Simulation summary

[r²SCAN on HSE06 geometries] beta-Si3N4, Pd-for-Si substitution, charge +1, spin 1/2, about Cs symmetry, nucleus: N with 3 Si at 1.73 to 1.74 Å, 4.51 Å from the atom with the most spin, mean of 2 alike (remark: in a test radical the isotropic part was over 25% off the all-electron value): ¹⁴N Fermi contact hyperfine constant = 4.71 MHz, axial part b of the ¹⁴N hyperfine interaction (A∥ = a_iso + 2b) = 2.07 MHz
[DD-PBE0 on HSE06 geometries] BN (space group F-43m, No. 216), Zn-for-B substitution, charge 0, spin 1/2, about C3v symmetry, nucleus: N with 3 B at 1.50 to 1.53 Å and 1 Zn at 1.81 Å, 2.96 Å from the atom with the most spin, mean of 3 alike: ¹⁴N Fermi contact hyperfine constant = 1.25 MHz, axial part b of the ¹⁴N hyperfine interaction (A∥ = a_iso + 2b) = 3.07 MHz, CQ(¹⁴N) = -1.76 MHz, Voronoi atomic spin population ρ = 0.048 electrons